{"compound": "Cu3PtZn4", "space_group": "Pmma", "system": "neutral C_i, 32-atom cell", "method": "r²SCAN+SOC", "N(E) within ~0.4 eV of EF [states/eV per atom]": 0.269}
{"compound": "Sc5Sb4Bi", "space_group": "Immm", "system": "Sn substituting for Sb (site 2 of 2), 12.5% Sn", "method": "r2SCAN meta-GGA", "N(E) within ~0.4 eV of EF [states/eV per atom]": 0.214}
{"compound": "GaGe4La2Zn3", "space_group": "P-4m2", "system": "neutral V_La, 30-atom cell", "method": "WC", "N(E) within ~0.4 eV of EF [states/eV per atom]": 0.306}
{"compound": "Fe", "space_group": "Fm-3m", "system": "Ir substituting for Fe, 1 in 27", "method": "HSE06 hybrid DFT", "N(E) within ~0.4 eV of EF [states/eV per atom]": 0.535, "spin polarization near the Fermi level [%]": -56.31, "largest atomic spin magnetic moment [Bohr magnetons]": 3.233}
{"compound": "Ba3O9Sc2Zr", "space_group": "P-3m1", "system": "neutral O_i, 30-atom cell", "method": "r2SCAN meta-GGA", "N(E) within ~0.4 eV of EF [states/eV per atom]": 0.729}
{"compound": "Pt2SiY", "space_group": "Pnma", "method": "MS0", "N(E) within ~0.4 eV of EF [states/eV per atom]": 0.361}
{"compound": "Ge2PSc6Te3", "space_group": "C2/m", "method": "DFT (PBEsol)", "N(E) within ~0.4 eV of EF [states/eV per atom]": 0.290}
{"compound": "La4AgGa", "space_group": "P4/mcc", "method": "r²SCAN+SOC", "N(E) within ~0.4 eV of EF [states/eV per atom]": 1.236}